Simulation summary

[DFT-HSE06] Si2N2O [Cmc21], interstitial Co, in the lowest form on its migration path (remark: a rival form or path lies close; the supercell may bias an open shell's anisotropy; not checked against measurements): P_min (q = +1, EF at VBM), lowest principal value of the elastic dipole tensor Pij (P > 0 for expansion) = -6.5 eV, elastic dipole tensor, middle principal component, q = +1, EF at VBM, positive if the defect expands the lattice = -5.2 eV, P_max(q = +1, EF = E_VBM), largest eigenvalue of the elastic dipole tensor (positive = expansion) = -3.1 eV
[HSEsol] 4H-SiC, Sc incorporated on the Si sublattice complexed with vanadium incorporated on the Si sublattice, minimum-energy configuration at every charge state (remark: not checked against measurements): P_min (q = 0), lowest principal value of the elastic dipole tensor Pij (P > 0 for expansion) = 9.6 eV, median of the three elastic dipole tensor eigenvalues for the defect with charge 0 (positive when the crystal tends to expand) = 18.3 eV, highest principal component of the elastic dipole tensor, P_max (charge state 0, positive for expansion of the host) = 20.2 eV
[DFT-r2SCAN] B3 AlAs, (O_{As}–V_{Al}) defect complex, minimum-energy configuration at every charge state (remark: not checked against measurements): P_min (q = -1, EF at VBM), lowest principal value of the elastic dipole tensor Pij (P > 0 for expansion) = -22.3 eV, elastic dipole tensor, middle principal component, q = -1, EF at VBM, positive if the defect expands the lattice = -16.9 eV, P_max(q = -1, EF = E_VBM), largest eigenvalue of the elastic dipole tensor (positive = expansion) = -6.8 eV
[DFT-r2SCAN] monoclinic Ga2O3, (C_{O}–Hf_{Ga}) defect complex, minimum-energy configuration at every charge state (remark: the pair may not be bound; not checked against measurements): P_min (q = +1, EF at VBM), lowest principal value of the elastic dipole tensor Pij (P > 0 for expansion) = -0.3 eV, elastic dipole tensor, middle principal component, q = +1, EF at VBM, positive if the defect expands the lattice = 17.5 eV, P_max(q = +1, EF = E_VBM), largest eigenvalue of the elastic dipole tensor (positive = expansion) = 18.1 eV
[DD-r2SCAN] diamond-cubic Ge [Fd-3m], Pt on Ge's site, in its lowest form at each charge (remark: the spin is unsure): P_min (q = -1, EF at VBM), lowest principal value of the elastic dipole tensor Pij (P > 0 for expansion) = -6.2 eV, elastic dipole tensor, middle principal component, q = -1, EF at VBM, positive if the defect expands the lattice = -1.2 eV, P_max(q = -1, EF = E_VBM), largest eigenvalue of the elastic dipole tensor (positive = expansion) = 7.4 eV
[DFT-r2SCAN] wurtzite GaN [P6_3mc], (Cd_{Ga}–Zn_{Ga}) defect complex, minimum-energy configuration at every charge state (remark: not checked against measurements): P_min (q = -1, EF at VBM), lowest principal value of the elastic dipole tensor Pij (P > 0 for expansion) = 6.4 eV, elastic dipole tensor, middle principal component, q = -1, EF at VBM, positive if the defect expands the lattice = 12.8 eV, P_max(q = -1, EF = E_VBM), largest eigenvalue of the elastic dipole tensor (positive = expansion) = 16.1 eV
[DD-r2SCAN] monoclinic ZrO2 [P21/c], Ge on Zr's site next to Ge on Zr's site, in its lowest form at each charge (remark: not checked against measurements): P_min (q = -2, EF at VBM), lowest principal value of the elastic dipole tensor Pij (P > 0 for expansion) = -6.6 eV, elastic dipole tensor, middle principal component, q = -2, EF at VBM, positive if the defect expands the lattice = 7.1 eV, P_max(q = -2, EF = E_VBM), largest eigenvalue of the elastic dipole tensor (positive = expansion) = 12.4 eV
[DFT-HSE06] cubic Y2O3 [Ia-3], (Al_{Y}–Hf_{Y}) defect complex, minimum-energy configuration at every charge state (remark: the supercell may bias an open shell's anisotropy; unreliable, as a carrier is only weakly bound; not checked against measurements): P_min (q = 0), lowest principal value of the elastic dipole tensor Pij (P > 0 for expansion) = -21.7 eV, median of the three elastic dipole tensor eigenvalues for the defect with charge 0 (positive when the crystal tends to expand) = -8.8 eV, highest principal component of the elastic dipole tensor, P_max (charge state 0, positive for expansion of the host) = -6.7 eV
[DD-r2SCAN] tetragonal rutile SnO2, Mo_{Sn} center, minimum-energy configuration at every charge state (remark: the supercell may bias an open shell's anisotropy; not checked against measurements): P_min (q = +1, EF at VBM), lowest principal value of the elastic dipole tensor Pij (P > 0 for expansion) = -7.6 eV, elastic dipole tensor, middle principal component, q = +1, EF at VBM, positive if the defect expands the lattice = -4.8 eV, P_max(q = +1, EF = E_VBM), largest eigenvalue of the elastic dipole tensor (positive = expansion) = -3.8 eV
[DFT-r2SCAN] Hf1 O4 Zr1 [Pc], (Y_{Zr}–Y_{Zr}) defect complex, ordered alloy, lowest-energy configuration for each charge state (remark: the pair may not be bound; not checked against measurements): P_min (q = -2, EF at VBM), lowest principal value of the elastic dipole tensor Pij (P > 0 for expansion) = 11.7 eV, elastic dipole tensor, middle principal component, q = -2, EF at VBM, positive if the defect expands the lattice = 22.1 eV, P_max(q = -2, EF = E_VBM), largest eigenvalue of the elastic dipole tensor (positive = expansion) = 23.1 eV
[DD-r2SCAN] A-La2O3, (Zr_{La}–O_{i}) defect complex, minimum-energy configuration at every charge state (remark: not checked against measurements): P_min (q = +1, EF at VBM), lowest principal value of the elastic dipole tensor Pij (P > 0 for expansion) = -4.4 eV, elastic dipole tensor, middle principal component, q = +1, EF at VBM, positive if the defect expands the lattice = -1.6 eV, P_max(q = +1, EF = E_VBM), largest eigenvalue of the elastic dipole tensor (positive = expansion) = 8.4 eV
[DFT-r2SCAN] cubic In2O3, (Ga_{In}–O_{i}) defect complex, minimum-energy configuration at every charge state (remark: the supercell may bias an open shell's anisotropy; not checked against measurements): P_min (q = +1, EF at VBM), lowest principal value of the elastic dipole tensor Pij (P > 0 for expansion) = -2.5 eV, elastic dipole tensor, middle principal component, q = +1, EF at VBM, positive if the defect expands the lattice = 0.5 eV, P_max(q = +1, EF = E_VBM), largest eigenvalue of the elastic dipole tensor (positive = expansion) = 5.3 eV
[DFT-HSE06] HfSiO4 [I41/amd], Ni on Hf's site, in its lowest form at each charge (remark: the supercell may bias an open shell's anisotropy; not checked against measurements): P_min (q = -2, EF at VBM), lowest principal value of the elastic dipole tensor Pij (P > 0 for expansion) = 1.9 eV, elastic dipole tensor, middle principal component, q = -2, EF at VBM, positive if the defect expands the lattice = 2.3 eV, P_max(q = -2, EF = E_VBM), largest eigenvalue of the elastic dipole tensor (positive = expansion) = 11.0 eV
[DFT-r2SCAN] corundum (Al2O3), (C_{O}–Hf_{Al}) defect complex, minimum-energy configuration at every charge state (remark: not checked against measurements): P_min (q = -1, EF at VBM), lowest principal value of the elastic dipole tensor Pij (P > 0 for expansion) = 18.1 eV, elastic dipole tensor, middle principal component, q = -1, EF at VBM, positive if the defect expands the lattice = 31.6 eV, P_max(q = -1, EF = E_VBM), largest eigenvalue of the elastic dipole tensor (positive = expansion) = 33.5 eV
[DD-r2SCAN] zinc-blende GaAs [F-43m], Fe on Ga's site, in its lowest form at each charge: P_min (q = -1, EF at VBM), lowest principal value of the elastic dipole tensor Pij (P > 0 for expansion) = -0.3 eV, elastic dipole tensor, middle principal component, q = -1, EF at VBM, positive if the defect expands the lattice = -0.3 eV, P_max(q = -1, EF = E_VBM), largest eigenvalue of the elastic dipole tensor (positive = expansion) = 0.7 eV
[DFT-r2SCAN] α-quartz GeO2, (Al_{Ge}–Al_{Ge}) defect complex, minimum-energy configuration at every charge state (remark: the supercell may bias an open shell's anisotropy; not checked against measurements): P_min (q = -1, EF at VBM), lowest principal value of the elastic dipole tensor Pij (P > 0 for expansion) = -1.4 eV, elastic dipole tensor, middle principal component, q = -1, EF at VBM, positive if the defect expands the lattice = 2.1 eV, P_max(q = -1, EF = E_VBM), largest eigenvalue of the elastic dipole tensor (positive = expansion) = 3.8 eV
[DD-r2SCAN] wurtzite ZnO, (Ga_{Zn}–Li_{Zn}) defect complex, minimum-energy configuration at every charge state (remark: not checked against measurements): P_min (q = 0), lowest principal value of the elastic dipole tensor Pij (P > 0 for expansion) = -3.9 eV, median of the three elastic dipole tensor eigenvalues for the defect with charge 0 (positive when the crystal tends to expand) = -3.7 eV, highest principal component of the elastic dipole tensor, P_max (charge state 0, positive for expansion of the host) = -3.6 eV
[DFT-r2SCAN] α-quartz SiO2, (C_{O}–Hf_{Si}) defect complex, minimum-energy configuration at every charge state (remark: depends on the cell's size; the supercell may bias an open shell's anisotropy; not checked against measurements): P_min (q = +1, EF at VBM), lowest principal value of the elastic dipole tensor Pij (P > 0 for expansion) = -13.8 eV, elastic dipole tensor, middle principal component, q = +1, EF at VBM, positive if the defect expands the lattice = 5.9 eV, P_max(q = +1, EF = E_VBM), largest eigenvalue of the elastic dipole tensor (positive = expansion) = 18.3 eV
[DD-r2SCAN] monoclinic HfO2 [P21/c], Ba on Hf's site next to Ta on Hf's site, in its lowest form at each charge (remark: the supercell may bias an open shell's anisotropy; not checked against measurements): P_min (q = -2, EF at VBM), lowest principal value of the elastic dipole tensor Pij (P > 0 for expansion) = 15.2 eV, elastic dipole tensor, middle principal component, q = -2, EF at VBM, positive if the defect expands the lattice = 24.3 eV, P_max(q = -2, EF = E_VBM), largest eigenvalue of the elastic dipole tensor (positive = expansion) = 35.7 eV
[DFT-r2SCAN] diamond cubic Si [Fd-3m], (In_{Si}–Zn_{Si}) defect complex, minimum-energy configuration at every charge state: P_min (q = 0), lowest principal value of the elastic dipole tensor Pij (P > 0 for expansion) = -0.9 eV, median of the three elastic dipole tensor eigenvalues for the defect with charge 0 (positive when the crystal tends to expand) = 8.8 eV, highest principal component of the elastic dipole tensor, P_max (charge state 0, positive for expansion of the host) = 15.3 eV
[DFT-r2SCAN] rhombohedral LaAlO3 [R-3c], (F_{O}–V_{Al}) defect complex, minimum-energy configuration at every charge state (remark: rough, as the host's stress is far from linear; not checked against measurements): P_min (q = -2, EF at VBM), lowest principal value of the elastic dipole tensor Pij (P > 0 for expansion) = 6.4 eV, elastic dipole tensor, middle principal component, q = -2, EF at VBM, positive if the defect expands the lattice = 8.6 eV, P_max(q = -2, EF = E_VBM), largest eigenvalue of the elastic dipole tensor (positive = expansion) = 9.9 eV
[DFT-HSE06] wurtzite AlN, (Ca_{Al}–Mg_{Al}) defect complex, minimum-energy configuration at every charge state (remark: the spin is unsure; not checked against measurements): P_min (q = +1, EF at VBM), lowest principal value of the elastic dipole tensor Pij (P > 0 for expansion) = 20.7 eV, elastic dipole tensor, middle principal component, q = +1, EF at VBM, positive if the defect expands the lattice = 22.4 eV, P_max(q = +1, EF = E_VBM), largest eigenvalue of the elastic dipole tensor (positive = expansion) = 24.3 eV
[DFT-r2SCAN] B1 ZrN, (Pd_{Zr}–V_{Zr}) defect complex, in the lowest-lying minimum on its diffusion path (remark: a rival form or path lies close; not checked against measurements): lowest principal value of the force dipole tensor (positive when it dilates the crystal) = -2.4 eV, intermediate eigenvalue of the elastic dipole tensor (positive for lattice expansion) = 2.2 eV, maximum eigenvalue of the elastic dipole tensor Pij (positive = expansive) = 3.4 eV